r2SCAN predicts that TaPt2 (#71) has a lattice constant a of 2.827 Å, a lattice constant b of 3.928 Å and a lattice constant c of 8.531 Å.
r2SCAN gives Ti2Si3 (#69) a lattice constant a of 6.890 Å, a lattice constant b of 7.053 Å and a lattice constant c of 12.05 Å.